orthorhombic CoRhFe2 (space group Cmmm), (100) in-plane biaxial strain of +1.5%; GGA-PBEsol; average DOS within approximately ±0.2 eV of the Fermi level: 0.914 states/eV per atom; spin polarization ratio near the Fermi energy: -62.26 %; largest single-site spin moment (m_max): 2.908 Bohr magnetons; E_strained − E_unstrained: 3.907 meV atom⁻¹; average in-plane normal stress (+ tensile, − compressive): 3.748 GPa
Zr3Cd (space group Pm-3m), on the lattice of Zr3Al; PBEsol+SOC; average DOS within approximately ±0.2 eV of the Fermi level: 0.897 states/eV per atom; mean magnitude of the group velocity on the Fermi surface: 2.978 10⁵ m/s